Crystal, Symmetry, Method, Reflectance (450 nm) [%], Reflectance (550 nm) [%], Reflectance (633 nm) [%], Reflectance (650 nm) [%]
Cu1 In1 Sc1, "P-6m2, #187", r2SCAN, 38, 44, 56, 58
Ga2 Ru3 V1, "P4/mmm, #123", r2SCAN, 60, 59, 57, 56
Ac1 Al2 Sc1 Zn2, "P-3m1, #164", r2SCAN, 52, 51, 51, 51
Ga1 Ni4 Ti1, "C2/m, #12", r2SCAN, 59, 54, 51, 51
Cr1 Fe1 V2, "P4/mmm, #123", r2SCAN, 56, 55, 53, 53
Au3 Mg1 Pd4, "I4/mmm, #139", r2SCAN, 54, 56, 60, 61
N1 Pd1 Te1, "P21/c, #14", r2SCAN+rVV10, 32, 46, 51, 51
BaAg3S3, P63/m, r2SCAN+rVV10, 15, 11, 7, 7